DFT results

formula; space group; method; net spin moment [μB/atom]
monoclinic SrVO(PO4); C2/c; r2SCAN+U; 0.2
C12H8Cl2CoN4; Fdd2; r2SCAN+rVV10; 0.1
cubic La3Ir4Sn4; I-43m; r2SCAN; 0.1
monoclinic Ni4Rh3Ir2; C2/m; r2SCAN; 0.7
tetragonal Ti4CoNi; P4/mcc; r2SCAN; 0.0
orthorhombic K2Am2Ti3O10; Fmm2; r2SCAN; 0.7
hexagonal Ti6MnSn2; P-62m; r2SCAN; 0.0
CrNbS5; P21/m; r2SCAN+rVV10; 0.4
tetragonal TiCuZn2; P4/mmm; r2SCAN; 0.0
tetragonal Sc4FePt3; P4/mmm; r2SCAN; 0.2
orthorhombic Sc6SnSi2; Immm; r2SCAN; 0.0
orthorhombic Ca2LaMn3O9; Pnma; r2SCAN+U; 0.7
tetragonal Ni5Pt2Cu; I4/mmm; r2SCAN; 0.5
Eu2Be2GeO7; P-421m; r2SCAN; 0.0
monoclinic CsSr(CO3)2; C2/c; r2SCAN; 0.1
tetragonal V2CoIr2CuAl2; P-4m2; r2SCAN; 0.3
monoclinic TlNp2Cl7; C2/m; r2SCAN+U; 0.8
Ba2SrCa; F-43m; r2SCAN; 0.0
hexagonal Sr5Bi3; P6_3/mcm; r2SCAN+rVV10; 0.1
orthorhombic Sc7Si2Te2; Imm2; r2SCAN; 0.0
hexagonal Nb2Co12As7; P-6; r2SCAN; 0.5
tetragonal Sr2MnPt7P3; I-4m2; r2SCAN; 0.4
orthorhombic Ba4Nb4O11; Cmmm; r2SCAN; 0.0
monoclinic SrCaMnTiO6; P2_1; r2SCAN+U; 0.0